Q: What does DFT-PBEsol give for the band of the antisymmetric Hf-Cl stretch of Cl bonded to Hf (one mode per cell) at the reacting site before the step O-HfCl3* + tBuOH → O-HfCl2(OtBu)* + HCl (earlier: HfCl4 binds at O-H and loses Cl as HCl) on α-cristobalite SiO2(101) slab bearing 4.9 single silanols (≡Si-OH) per square nanometer of surface (slab model with a cell area of 1.6 nm²) (remark: not checked against measurements; less sure, as it couples to atoms that were held; rough, from few k-points)?
A: The IR intensity per cell summed over both in-plane directions is 140 km/mol.

Q: What does LAK on r2SCAN geometries give for an O atom (bonded to 1 In, 1 Ga and 1 Zn; 3.36 Å from the defect) at interstitial H (charge -1; as H on metal; nearest metals In at 1.8 Å, In at 1.9 Å, Zn at 2.7 Å, Zn at 3.0 Å and In at 3.2 Å) in In-Ga-Zn oxide (amorphous, 2:1:1 metal atomic ratio) (remark: such values missed their lab check; a learned potential made the glass; usually not the lowest form at this charge)?
A: The ¹⁷O NMR quadrupolar coupling parameter C_Q is 3.95 MHz.

Q: What does hybrid DFT (HSE06) give for N_O in bixbyite In2O3 (net magnetization 0 μB (q = +1), 1 μB (q = 0)) (remark: one charge is never the lowest (negative U); a lower electronic state was found; such values missed their lab check)?
A: The E_rel (q = +1, from the q = 0 geometry) is 1.95 eV.

Task: estimate the PBEsol on rescaled r2SCAN geometries result for the Cu-C pair (Cu on Mo's site and interstitial C) in Mo (Im-3m) (108-site supercell, 2.10 Å apart, sharing 4 host neighbours, C beside 5 Mo) (remark: not checked against measurements; the interaction reaches far, so further shells and periodic images may matter).
Answer: binding energy (positive for attraction) -0.137 eV

Task: estimate the r2SCAN on HSE06 geometries result for N on O's site next to S on O's site in β-Ga2O3 (C2/m) (charge 0, spin 1/2, on the O site with 3 Ga at a mean 1.91 Å and the O site with 3 Ga at a mean 1.87 Å, about C1 symmetry, nucleus: O with 3 Ga at 1.85 to 1.97 Å, 2.64 Å from the atom with the most spin) (remark: this charge is never the stable one).
Answer: ¹⁷O quadrupolar coupling constant CQ 5.20 MHz and site spin magnetisation (Voronoi-cell integration) 0.068 electrons

Task: estimate the PBEsol on r2SCAN geometries result for Mn impurity in Mo3Si (Pm-3n, No. 223) (rich limits from the elemental reference phases or the onset of spontaneous vacancy formation, neglecting secondary compound phases) (remark: not checked against measurements).
Answer: Q_int (equilibrium, Mo-rich, from the most stable site) 5.62 eV and Q_int (equilibrium, Si-rich, from the most stable site) 5.92 eV

Task: estimate the LAK on r2SCAN geometries result for an H atom (neighbours Zn at 1.69 Å (which has 4 O), Ga at 1.88 Å (4 O); nearest O at 2.47 and 2.49 Å) at interstitial H (charge -1; as H on metal; nearest metals Zn at 1.7 Å, Ga at 1.9 Å, Zn at 2.4 Å, Ga at 2.5 Å and In at 3.4 Å) in In-Ga-Zn oxide (amorphous, 1:2:1 metal atomic ratio) (remark: such values missed their lab check, which had only other elements; a learned potential made the glass; usually not the lowest form at this charge).
Answer: NQCC C_Q for ²H -0.039 MHz and quadrupolar asymmetry parameter ηQ 0.89

Task: estimate the r2SCAN with a full core hole result for an O atom (neighbours Ga at 1.83 Å (which has 4 O), In at 2.12 Å (4 O), In at 2.13 Å (4 O); 2.69 Å from the defect) at an O vacancy (charge 0; the missing O was bonded to 3 In; nearest metals In at 1.4 Å, In at 2.1 Å, In at 2.2 Å, Ga at 3.1 Å and Zn at 3.3 Å) in In-Ga-Zn oxide (amorphous, 2:3:1 metal atomic ratio) (remark: such values missed their lab check; a learned potential made the glass).
Answer: O K-edge XAS onset shift vs. the same atom in the defect-free structure -0.78 eV and shift in the center of gravity of the O K-edge absorption relative to the same atom without the defect -0.20 eV

Q: What does PBEsol on r2SCAN geometries give for Sc_Ti in AlTi2C (P63/mmc, No. 194) (remark: not checked against measurements)?
A: The dissolution energy of Sc with elemental bulk Sc and Ti as reference states is 0.80 eV.

Task: estimate the r2SCAN+rVV10 result for a C atom (bonded to 3 H and C; one of 8 alike) of intact adsorbed Ti(OiPr)4 on clean cubic TaN(100) in a distorted geometry (adsorbed at a surface density of 0.65 × 10¹⁴ per cm²) (remark: the thin slab distorts; the surface is metastable, as it has a lower form).
Answer: C–H bond length 1.09 Å, interatomic distance between bonded C atoms 1.52 Å and vertical offset Δz from the highest non-H atom of the pre-adsorption surface 2.8 Å

Task: estimate the BEEF-vdW on rev-vdW-DF2 geometries result for an ordered monolayer of the sulfonic acid C18H38O3S (R-SO3H → RSO3* + ½ H2, R = octadecyl) on clean iridium (111) surface (coverage 3.93 molecules nm⁻², 1 per surface cell) (remark: this kind of calculation missed its lab check; such changes were mostly too negative).
Answer: work function change upon coating -0.28 eV

Q: What does HSE06 on r2SCAN+rVV10 geometries give for zinc-blende-type GaN alloyed with Mg and Ge at cation fractions of 4.17% and 4.17%, respectively (fully relaxed Ga44Mg2Ge2N48 supercell, one special quasi-random structure) (remark: this method missed its lab check)?
A: The theoretical band gap Eg (counting any defect levels) is 2.76 eV.

Q: What does LAK with a full core hole on r2SCAN geometries give for an O atom (neighbours Zn at 1.87 Å (which has 3 O), Zn at 1.94 Å (4 O), Zn at 2.03 Å (4 O), Zn at 2.14 Å (4 O); 2.28 Å from the defect) at an O vacancy (charge +2; the missing O was bonded to 1 In and 2 Zn; nearest metals Zn at 2.1 Å, Zn at 2.1 Å, In at 2.5 Å, In at 3.4 Å and Zn at 3.5 Å) in amorphous InZnO_x (In/Zn = 1/1) (broadened by 1 eV, energy scale aligned to the experimental peak of ZnO) (remark: such values missed their lab check; a learned potential made the glass)?
A: The O K-edge absorption onset at a cross section of 0.25 Mb is 531.32 eV, the O K-edge absorption centroid position in the 528–548 eV window is 538.54 eV, the 1st peak energy in O K-XANES (of 4 peaks) is 532.6 eV, the O K-edge NEXAFS peak energy (2nd peak out of 4) is 534.8 eV, the O K-edge absorption peak energy (3rd of 4 peaks) is 540.3 eV and the position of the 4th of 4 absorption peaks at the O K edge is 544.0 eV.

Q: What does PBEsol ΔSCF on r2SCAN+rVV10 geometries give for a surface O atom (bonded to H and 2 Zn; accepting an H bond from O; 0.3 Å above the adsorbate-free surface's top heavy atom) beside intact adsorbed SiH2Cl2 on hydroxylated (0001) slab of wurtzite ZnO (bridging OH: 5.6 nm⁻²) (adsorbed at a surface density of 0.92 × 10¹⁴ per cm²) (remark: its lab check passed, but had no case like this; the slab has an unscreened polarization field; the slab's own field lowers the top's lines by roughly 0.2 eV against the substrate's; at best metastable, as a reacted form is lower; a bond of the surface opens)?
A: The O 1s core ionization energy (relative to the vacuum level of the surface with no adsorbate, calibrated using one experimental peak) is 534.58 eV and the O 1s core-level shift with respect to the substrate line is 1.06 eV.

Task: estimate the HSE06 on r2SCAN geometries result for an O atom (bonded to 2 In, 1 Ga and 1 Zn; 3.99 Å from the defect) at an O vacancy with one H 3.9 Å away (charge +1; as H on metal; the missing O was bonded to 1 In and 3 Zn; the metals nearest to the vacant site are Zn at 2.0 Å, Zn at 2.1 Å, Zn at 2.4 Å, In at 2.5 Å and In at 3.0 Å) in In-Ga-Zn oxide (amorphous, 3:1:1 metal atomic ratio) (remark: such values missed their lab check; a learned potential made the glass).
Answer: ¹⁷O NMR quadrupolar coupling parameter C_Q 2.38 MHz

Q: What does PBEsol ΔSCF on r2SCAN geometries give for Li on Ga's site next to a vacancy of N in wurtzite GaN (P63mc) (charge +1, atom: N with 3 Ga at 1.88 to 1.90 Å and 1 Li at 1.93 Å, 1.9 Å from the defect) (remark: such values missed their lab check)?
A: The binding-energy shift of the N 1s photoemission peak from its position in the defect-free material is -0.69 eV.

Task: estimate the rev-vdW-DF2 result for an ordered monolayer of the carboxylic acid C11H5F17O2 (R-COOH → RCOO* + ½ H2, R = 1H,1H,2H,2H-perfluorodecyl) on clean rhodium (111) surface (coverage 3.22 molecules nm⁻², 2 per surface cell) (remark: this kind of calculation missed its lab check).
Answer: molecular layer thickness, taken as the vertical distance from the uncoated surface's top atom to the layer's top atom, H not counted 14.4 Å

Q: What does r2SCAN+rVV10//rev-vdW-DF2 give for TaI5 adsorbed on Si-terminated TaSi2(10-12) precovered with 6.5 I per nm² (1.53 nm² cell) (remark: the same calculation in rev-vdW-DF2 missed its lab check on clean surfaces; the surface itself rearranges; an adsorbed state may be short-lived; it may split as it lands; the search may have missed a lower arrangement of the layer)?
A: The adsorption energy E_ads (negative = bound) is -0.80 eV.

Q: What does DD-PBE0 on HSE06 geometries give for a vanadium-on-Al substitution in α-Al2O3 (charge 0, spin 1, about C3 symmetry, nucleus: Al with 6 O at 1.85 to 1.97 Å, 2.81 Å from the atom with the most spin, mean of 3 alike)?
A: The ²⁷Al nuclear quadrupole coupling constant (NQCC) is 1.75 MHz and the site spin magnetisation (Voronoi-cell integration) is 0.001 electrons.

Q: What does DLPNO-CCSD(T)/CBS//B3LYP-D4 plus ωB97M-V/SMD solvation give for the aqueous-phase reaction between HF and Hf(OH)3(OHfF2(OH)) producing HfF3(OH) and Hf(OH)4 (1 molar in pure water, molecules treated as undissociated, explicit solvent omitted) (remark: checked against only a few measurements; the continuum hydrates HF too weakly)?
A: The reaction Gibbs energy ΔrG at 25 °C is -34.7 kJ mol⁻¹.

Task: estimate the transition-state theory with Eckart tunneling on PW6B95-D3(BJ)//ωB97X-D3(BJ) result for the gas-phase ligand exchange RuOF4 + SiH2I2 → RuOF3I + SiH2FI (remark: not checked against measurements).
Answer: log10 k_HPL at 100 °C (k in cm³/molecule/s) -17.5, log10 k_HPL at 200 °C (k in cm³/molecule/s) -17.0, log10 k_HPL at 300 °C (k in cm³/molecule/s) -16.6 and log10 k_HPL at 400 °C (k in cm³/molecule/s) -16.3

Task: estimate the rev-vdW-DF2 result for the reaction cyclo[CCHCH2CHCHCHCHCH]* → cyclo[CCCH2CHCHCHCHCH]* + H* on Al/Cu-terminated θ-CuAl2(101).
Answer: C-H separation at the saddle point for the dissociating bond 1.66 Å, ν_imag of the transition state (magnitude, slab frozen) 1169 1/cm, net atomic Bader charges summed over the adsorbate in the transition state -2.08 e and ΔZPE‡ (forward) -0.19 eV

Task: estimate the hybrid DFT (HSE06) result for N on O's site next to Sn on Hf's site in monoclinic HfO2 (P21/c) (in its lowest form at each charge) (remark: its two charges lie on unlike sites or axes; not checked against measurements).
Answer: (1+/1-) thermodynamic transition level above the valence band edge 1.73 eV, ∂(ε(+1/-1) − E_VBM)/∂P 4 meV/GPa and d[EC − ε(+1/-1)]/dP -3 meV/GPa

Q: What does ωB97M-V//ωB97X-D3(BJ) give for the gas-phase oxidative addition Ir(Me-amd)(CO)2 + Si2H6 → Ir(Me-amd)(SiH3)2(CO)2 (Me-amd: N,N'-dimethylacetamidinate) (remark: this method missed its lab check on transition metals' reaction enthalpies)?
A: The ΔHr(T = 298 K) is -112.7 kJ mol⁻¹, the Gibbs free energy of the products relative to the reactants at 100 °C and 1 bar is -48.5 kJ mol⁻¹, the Gibbs free energy of the products relative to the reactants at 200 °C and 1 bar is -31.1 kJ mol⁻¹, the Gibbs free energy of the products relative to the reactants at 300 °C and 1 bar is -13.9 kJ mol⁻¹ and the Gibbs free energy of the products relative to the reactants at 400 °C and 1 bar is 3.2 kJ mol⁻¹.